DFT results

compound; symmetry; functional; remark; enthalpy of mixing ΔH_mix from the Fmm2 end members ZrTa2MoSi2 and ZrTa2MoGe2 [meV/atom]
ordered ZrTa2MoSi1.5Ge0.5; C2; MS-PBEl; doubtful: it includes the strain energy of another functional's geometry; -0.194
ZrTa2MoSiGe; C2; PET-OMAD-S (machine-learned potential); -; 4.686